Calculated properties

## amorphous oxide of In and Ga in the atomic ratio 1:1, O atom (of those within 4 Å) whose 1s level changes most at an O vacancy (charge 0)
r2SCAN with a full core hole results
remark: such values missed their lab check; a learned potential made the glass; some sites may ionize in a larger cell; some sites aren't minima in HSE06; some sites include a lasting rearrangement of the glass
centre of gravity of the oxygen K-edge X-ray absorption from 528 to 548 eV, with 1 eV broadening and the energy scale set by the measured ZnO peak, largest of 32 site values: 539.24 eV
O K-edge centroid scatter (1σ, 32 sites): 0.30 eV
normalized first moment of the O K-edge absorption spectrum over 528–548 eV (1 eV broadening, calibrated to the measured ZnO peak, 5-site average for O bound to 3 Ga): 538.56 eV
mean O K-edge absorption centroid energy of the 11 O atoms bonded to 2 In and 1 Ga (window 528–548 eV, broadening 1 eV, energy scale calibrated to the measured peak of ZnO): 538.42 eV
mean O K-edge absorption centroid energy of the 3 O atoms bonded to 2 In and 2 Ga (window 528–548 eV, broadening 1 eV, energy scale calibrated to the measured peak of ZnO): 538.40 eV
normalized first moment of the O K-edge absorption spectrum over 528–548 eV (1 eV broadening, calibrated to the measured ZnO peak, 3-site average for O bound to 3 In): 538.52 eV

## amorphous oxide of In and Ga in the atomic ratio 3:1, random O atom, pristine structure
r2SCAN with half a core hole results
remark: such values missed their lab check; a learned potential made the glass
normalized first moment of the O K-edge absorption spectrum over 528–548 eV (1 eV broadening, calibrated to the measured ZnO peak, 11-site average for O bound to 4 In): 538.37 eV
mean O K-edge absorption centroid energy of the 8 O atoms bonded to 1 In and 2 Ga (window 528–548 eV, broadening 1 eV, energy scale calibrated to the measured peak of ZnO): 538.97 eV

## amorphous mixed oxide of indium, gallium and zinc in the atomic proportions 3:1:2, O atom (of those within 4 Å) whose 1s level changes most at an O vacancy (charge 0)
r2SCAN with a full core hole results
remark: such values missed their lab check; a learned potential made the glass; some sites may ionize in a larger cell; some sites include a lasting rearrangement of the glass
normalized first moment of the O K-edge absorption spectrum over 528–548 eV (1 eV broadening, calibrated to the measured ZnO peak, 24-site average): 538.48 eV
O K-edge XANES centroid energy (min. of 24 sites, range 528–548 eV, broadening 1 eV, calibrated to the expt. ZnO peak): 538.12 eV
centre of gravity of the oxygen K-edge X-ray absorption from 528 to 548 eV, with 1 eV broadening and the energy scale set by the measured ZnO peak, largest of 24 site values: 539.02 eV
O K-edge centroid scatter (1σ, 24 sites): 0.20 eV
mean O K-edge absorption centroid energy of the 5 O atoms bonded to 3 In and 1 Zn (window 528–548 eV, broadening 1 eV, energy scale calibrated to the measured peak of ZnO): 538.45 eV
centre of gravity of the oxygen K-edge absorption spectrum over 528–548 eV, with 1 eV broadening and calibration to the measured peak of ZnO, averaged across the 5 sites with 1 In, 1 Ga and 2 Zn as bonded neighbours: 538.51 eV

## amorphous mixed oxide of indium, gallium and zinc in the atomic proportions 1:1:4, hydroxyl's O at interstitial H (charge +1)
LAK with a full core hole on r2SCAN geometries results
remark: such values missed their lab check; a learned potential made the glass; most sites include a lasting rearrangement of the glass
mean O K-edge absorption centroid energy of the 6 O atoms bonded to 1 In and 2 Zn (window 528–548 eV, broadening 1 eV, energy scale calibrated to the measured peak of ZnO): 539.53 eV
normalized first moment of the O K-edge absorption spectrum over 528–548 eV (1 eV broadening, calibrated to the measured ZnO peak, 5-site average for O bound to 3 Zn): 539.40 eV
O K-edge XANES onset energy shift with respect to the same atom in the defect-free host, 23-site average: 1.85 eV
lowest value over 23 sites of the oxygen K-edge X-ray absorption onset shift, referenced to the same atom without the defect: 1.25 eV
defect-induced shift of the O K-edge XAS onset for the same atom (highest of 23 sites): 2.50 eV
spread (1 s.d.) of the X-ray absorption onset shift at the oxygen K edge among 23 sites: 0.27 eV